crystal, space group, system, method, remark, result
Mn3Fe3PtCo, P4mm, "+1.5% biaxial strain in the (001) plane, other dimensions held", SevenNet-l3i5 (machine-learned potential), -, E_strained − E_unstrained 7.549 meV/atom; average in-plane stress (σ_xx + σ_yy)/2 (tensile > 0) 6.586 GPa
ordered Hg0.375Zn0.625S0.75Te0.25, P3m1, +1% uniaxial strain along [0001], MACE-MPA-0 (machine-learned potential), -, E_strained − E_unstrained 0.608 meV/atom; uniaxial stress σ (positive in tension) 0.784 GPa
BeZnSeTe, Pmm2, -1% biaxial strain in the (010) plane, PBEsol, -, E_strained − E_unstrained 1.765 meV/atom; average in-plane stress (σ_xx + σ_yy)/2 (tensile > 0) -1.289 GPa
Hf2Sn3S4Se6, P3m1, -1.5% biaxial strain in the (0001) plane, rev-vdW-DF2, -, E_strained − E_unstrained 4.986 meV/atom; average in-plane stress (σ_xx + σ_yy)/2 (tensile > 0) -2.164 GPa
anti-CdI2-type dititanium monoxide, -, +2.25% shear strain between [0001] and [1-100], PET-MAD-S 1.6 (machine-learned potential), -, E_strained − E_unstrained 2.319 meV/atom; τ_shear 2.579 GPa
Cu3AsS4, P-43m, "+3% uniaxial strain along [001], other dimensions held", MACE-MPA-0 (machine-learned potential), -, E_strained − E_unstrained 4.147 meV/atom; uniaxial stress σ (positive in tension) 2.341 GPa
In2Te3, Cmc21, +0.5% biaxial strain in the (001) plane, rev-vdW-DF2, -, E_strained − E_unstrained 0.277 meV/atom; average in-plane stress (σ_xx + σ_yy)/2 (tensile > 0) 0.265 GPa
Ag2GeS2Te, Imm2, +4.5% shear strain between [001] and [100], r2SCAN, -, E_strained − E_unstrained 2.711 meV/atom; τ_shear 0.765 GPa
HfTiIr4Zn2, I-4m2, -0.8% biaxial strain in the (001) plane, PET-OMat-S (machine-learned potential), -, E_strained − E_unstrained 0.610 meV/atom; average in-plane stress (σ_xx + σ_yy)/2 (tensile > 0) -0.690 GPa
Ti3Si4C7, R3m, +2.4% biaxial strain in the (0001) plane, SevenNet-l3i5+D3(BJ) (machine-learned potential), -, E_strained − E_unstrained 13.36 meV/atom; average in-plane stress (σ_xx + σ_yy)/2 (tensile > 0) 7.684 GPa
NiPd5Si3, I-4m2, "-1.5% uniaxial strain along [100], other dimensions held", SevenNet-l3i5 (machine-learned potential), -, E_strained − E_unstrained 2.786 meV/atom; uniaxial stress σ (positive in tension) -3.933 GPa
Cs2UO2Cl4, C2/m, +4.5% biaxial strain in the (010) plane, PET-OMat-S+D3(BJ) (machine-learned potential), -, E_strained − E_unstrained 8.963 meV/atom; average in-plane stress (σ_xx + σ_yy)/2 (tensile > 0) 1.021 GPa
Ti2CrCoPt2Al2, Pmmm, +0.75% uniaxial strain along [100], PET-OMat-S (machine-learned potential), -, E_strained − E_unstrained 0.530 meV/atom; uniaxial stress σ (positive in tension) 1.579 GPa
moganite (silicon(IV) oxide), -, "+3% uniaxial strain along [100], other dimensions held", SevenNet-0 (machine-learned potential), -, E_strained − E_unstrained 2.548 meV/atom; uniaxial stress σ (positive in tension) 2.626 GPa
Pt5Cu7, Cm, -1.5% biaxial strain in the (001) plane, MEAM (force field), -, E_strained − E_unstrained 2.859 meV/atom; average in-plane stress (σ_xx + σ_yy)/2 (tensile > 0) -2.381 GPa
Ti4AuC2As, P-6m2, +4.5% uniaxial strain along [11-20], PET-OMat-S (machine-learned potential), -, E_strained − E_unstrained 13.54 meV/atom; uniaxial stress σ (positive in tension) 7.189 GPa
VPd5, Cmmm, "-2.4% biaxial strain in the (100) plane, other dimensions held", PET-OMat-S (machine-learned potential), -, E_strained − E_unstrained 21.95 meV/atom; average in-plane stress (σ_xx + σ_yy)/2 (tensile > 0) -10.57 GPa
tungsten(IV) sulfide, -, "freestanding sheet, -0.5% biaxial strain in its plane", Stillinger-Weber (force field), -, E_strained − E_unstrained 0.697 meV/atom; mean in-plane stress (σ_xx + σ_yy)/2 (negative in compression) -0.800 N/m
wurtzite ZnSe, P63mc, "+3% uniaxial strain along [11-20], other dimensions held", PET-MAD-S 1.6 (machine-learned potential), -, E_strained − E_unstrained 6.058 meV/atom; uniaxial stress σ (positive in tension) 2.820 GPa
ZrSi2, Cmcm, +1.5% uniaxial strain along [100], PBEsol, -, E_strained − E_unstrained 2.277 meV/atom; uniaxial stress σ (positive in tension) 2.975 GPa
PdCoNiAuIn6, Pm, -3% biaxial strain in the (001) plane, PBEsol, doubtful, E_strained − E_unstrained 19.31 meV/atom
ordered Rb2Te0.5S0.5Se2, Cm, +1.6% biaxial strain in the (100) plane, PBEsol, -, E_strained − E_unstrained 1.380 meV/atom; average in-plane stress (σ_xx + σ_yy)/2 (tensile > 0) 0.431 GPa
YCu2Sn2, P4/nmm, -1% biaxial strain in the (001) plane, MACE-MPA-0 (machine-learned potential), -, E_strained − E_unstrained 1.155 meV/atom; average in-plane stress (σ_xx + σ_yy)/2 (tensile > 0) -0.905 GPa
InAl2B2BiSb4, Imm2, +0.75% shear strain between [001] and [100], PET-MAD-S 1.6 (machine-learned potential), -, E_strained − E_unstrained 0.207 meV/atom; τ_shear 0.353 GPa